{"formula": "bare anatase TiO2(101)", "case": "ordered monolayer of the carboxylic acid C3H6O2 (R-COOH → RCOO* + H*, R = ethyl, H* on a surface anion), 3.45 molecules per nm², 2 per cell", "xc": "rev-vdW-DF2", "remark": "not checked against measurements", "reaction energy per molecule relative to the uncoated surface and gas-phase molecules (negative = favorable) [eV]": -1.41, "reaction energy per unit area relative to the uncoated surface and gas-phase molecules (negative = favorable) [eV/nm²]": -4.8}
{"formula": "clean (001) surface of monoclinic HfO2", "case": "ordered monolayer of the sulfonic acid C8H18O3S (R-SO3H → RSO3* + H*, R = octyl, H* on a surface anion), areal density 3.79 nm⁻², 1-molecule supercell", "xc": "BEEF-vdW on rev-vdW-DF2 geometries", "remark": "not checked against measurements", "reaction energy per molecule relative to the uncoated surface and gas-phase molecules (negative = favorable) [eV]": -2.65}
{"formula": "bare α-Al2O3(0001)", "case": "ordered monolayer of the carboxylic acid C19H38O2 (R-COOH → RCOO* + H*, R = octadecyl, H* on a surface anion), 3.41 molecules per nm², 2 per cell", "xc": "r²SCAN+rVV10 on rev-vdW-DF2 geometries", "remark": "not checked against measurements", "reaction energy per molecule relative to the uncoated surface and gas-phase molecules (negative = favorable) [eV]": -3.83}
{"formula": "clean copper (100) surface", "case": "ordered monolayer of the thiol C12H26S (R-SH → RS* + ½ H2, R = dodecyl), areal density 3.94 nm⁻², 1-molecule supercell", "xc": "optB88-vdW on rev-vdW-DF2 geometries", "remark": "not checked against measurements; without the metal adatoms that real thiolates bind", "reaction energy per molecule relative to the uncoated surface and gas-phase molecules (negative = favorable) [eV]": -2.76}